r2SCAN+rVV10 predicts that wurtzite GaN with 16.7% Be and 16.7% Hf on the cation sublattice (stress-free, one quasi-random Ga32Be8Hf8N48 cell, uniform polarization reversal through the layered hexagonal structure) has a volume per cation site (TS) of 22.30 Å3, a (c/a)_TS of 1.437 and a computed E_gap (at the transition state) of 1.60 eV.
r2SCAN+rVV10 gives wurtzite AlN with Zn on 8.33% of the cation sites and Zr on 8.33% of the cation sites ((0001) film at +2% biaxial strain, one quasi-random Al40Zn4Zr4N48 cell, uniform polarization reversal through the layered hexagonal structure) a volume per cation site (TS) of 19.99 Å3, a (c/a)_TS of 1.373 and a computed E_gap (at the transition state) of 2.21 eV.